{"formula": "the reaction Al(CH3)2* + MoF5* → Al(CH3)2F* + MoF4* on Mo(110)", "xc": "r2SCAN+rVV10//rev-vdW-DF2", "remark": "this method puts whole depositions too far uphill; a pose with a barely broken bond is lower", "reaction energy E_rxn, non-interacting separate adsorbates [eV]": -0.98}
{"formula": "bare Ru(0001)", "case": "reaction Hf(MeCp)2Me(OMe) → Hf(MeCp)2(OMe)* + Me* (Hf(MeCp)2Me(OMe) = methoxo(methyl)bis(methylcyclopentadienyl)hafnium) at a full inhibitor layer of 3-hexyne (bound by hexyne → C6H9* + ½ H2; 3.2 per nm²), 1.57 nm² cell", "xc": "optB88-vdW//r2SCAN+rVV10", "remark": "not checked against measurements; a product has no bond to the surface, and might desorb", "reaction energy to the adsorbed products, relative to the separated reactants [eV]": 0.30}